Formula	Space group	System	Method	Remark	DOS near EF (about ±0.2 eV) [states/eV per atom]
BeAlB	#216	(110) facet, 8.7 Å thick film	PBEsol	-	0.110
ordered Si₀.₅Ge₀.₅C	#123	(110) facet, 6.4 Å thick film	PBEsol	doubtful	0.415
PdNiGeSi	Pmc21	-	PBEsol	-	0.267
orthorhombic SrCuO₂	-	-	PBEsol	-	0.170